DFT results

We ran HSE06 on interstitial Ta in monoclinic HfO2 [P21/c] (charge +2, spin 1/2, about C1 symmetry) and found that its combined contribution of all hafnium atoms to the net spin magnetisation is 0.23 electrons, its combined contribution of all oxygen atoms to the net spin magnetisation is 0.27 electrons and its combined contribution of all tantalum atoms to the net spin magnetisation is 0.50 electrons.